Calculated properties

With RPBE ΔSCF on r2SCAN+rVV10 geometries, we obtain for an N atom (bonded to 3 H, and to Cu of the surface) of intact adsorbed NH3 on bare Cu(100) (coverage 0.99 per nm²) (remark: not checked against measurements) a XPS chemical shift of N 1s vs. N bonded to 3 H in NH3(g) (adsorbate-free surface work function added) of -0.99 eV.

Calculations on H abstraction from adsorbed SiH3N(C(CH3)(NCH(CH3)2))(CH(CH3)2) to give adsorbed SiH2N(C(CH3)(NCH(CH3)2))(CH(CH3)2) and adsorbed H on the Ni/Si-terminated NiSi(010) surface (axes b < a < c) with r2SCAN+rVV10//rev-vdW-DF2 (remark: not checked against measurements; a lower, chelated state may have been missed) yield a Δ_rE for separately adsorbed species of -0.86 eV.